DFT results

formula; symmetry; case; functional; remark; result
free pair of neutral sulfur and palladium atoms; -; lowest-energy electronic state found; scalar-relativistic r2SCAN; -; "energy gap between the two lowest electronic configurations found at 1.2 Å 0.54 eV; energy gap between the two lowest electronic configurations found at 1.3 Å 0.78 eV; energy gap between the two lowest electronic configurations found at 1.4 Å 0.90 eV; energy gap between the two lowest electronic configurations found at 1.5 Å 0.92 eV; energy gap between the two lowest electronic configurations found at 1.6 Å 0.88 eV; energy gap between the two lowest electronic configurations found at 1.8 Å 0.72 eV"
gaseous CdBr; -; name: cadmium monobromide; binary-encounter-Bethe (BEB) theory on Hartree-Fock orbitals with an ωB97M-V threshold; not checked against measurements; "total electron impact ionisation cross-section at 10 eV 0.246 Å²; total electron impact ionisation cross-section at 12 eV 1.06 Å²; total electron impact ionisation cross-section at 15 eV 2.65 Å²; total electron impact ionisation cross-section at 20 eV 4.57 Å²; total electron impact ionisation cross-section at 30 eV 6.90 Å²; total electron impact ionisation cross-section at 50 eV 8.52 Å²"
fcc Rh Σ11 (113)[1-10] symmetric tilt GB with Ta at the boundary; -; substituted for Rh, areal solute concentration 8.35 atoms/nm²; PBEsol + Landauer transport; "the same calculation in r2SCAN missed its lab check on pure metals' clean boundaries; the solute hardly binds there; the solute's site lies off the boundary plane; may not be converged"; "added area-specific resistance vs. the undoped boundary 0.43 fΩ m²; specific resistance (resistance × area) 0.632 fΩ m²; average reflection probability R 59.6 %; Landauer G/A 0.9442 ×10¹⁵ S/m²"
orthorhombic ZrSi2; Cmcm; C substitutional on Si, Si 4c site with nearest-neighbor Si at 2.39 Å; r2SCAN + defect scattering theory; not checked against measurements; "orientationally averaged specific residual resistivity (dilute limit) 5.92 μΩ cm per at.%; dρ_0,a/dc (c → 0) 4.84 μΩ cm per at.%; b-axis residual resistivity per atomic percent in the dilute limit 9.48 μΩ cm per at.%; Δρ_0,c per at.% in the dilute limit 3.45 μΩ cm per at.%"
amorphous In-Zn mixed oxide with a molar In-to-Zn ratio of 2:1; -; O atom (of those within 4 Å) whose 1s level changes most at interstitial H (charge -1); LAK ΔSCF on r2SCAN geometries; "not checked against measurements; a learned potential made the glass; without the cell's charged background, about 0.2 eV higher per unit of positive charge; some sites aren't minima in HSE06; most sites probably have a lower form"; "ΔE_B(O 1s) relative to the O average in the defect-free film (mean of 8 sites) -0.21 eV; XPS binding-energy shift of O 1s from the oxygen average in the defect-free film (lowest value among 8 sites) -0.60 eV; shift in O 1s core-electron binding energy (ΔCEBE) from the O average of the film without defects, maximum of 8 sites 0.11 eV"
the gas-phase dissociative ionization e⁻ + AlMe2(NHMe) → AlMe2 + NHMe⁺ (rearranged) + 2 e⁻; -; -; r2SCAN-D4//ωB97X-D3(BJ); not checked against measurements; thermodynamic energy threshold E_thr at 0 K 10.26 eV
cubic Si; Fd-3m; Fe_Si at the perfect screw dislocation, Burgers vector 1/2⟨110⟩, line along ⟨110⟩, core structure: glide set, reconstructed with a double period, one defect per 15.4 Å of line; HSE06 on r2SCAN geometries; the same calculation in r2SCAN missed its lab check; "defect–dislocation binding energy at E_F = E_V + 0.22 eV, positive for attraction 1.47 eV; defect–dislocation binding energy at E_F = E_V + 0.95 eV, positive for attraction 1.07 eV"
short-circuited Mo(110)/Hf0.5Zr0.5O2(001)/Mo(110) capacitor with a polar Pca2_1 film; -; 8 cation planes thick, ordered alloy, bcc Mo strained to fit the film, abrupt single-domain model, polarization counted from cubic fluorite, with Y in place of all the outermost cations and 1/2 O removed for each outermost cation at its top interface, at the bottom electrode; r2SCAN+rVV10; "this method missed its lab check; includes any change in the interface's bonding"; "electron barrier with polarization pointing away from the electrode minus that with it pointing toward the electrode 0.13 eV; switching-induced shift of the electron injection barrier, extrapolated to a thick film (P away from minus toward the electrode) 0.18 eV; effective screening length 0.015 Å"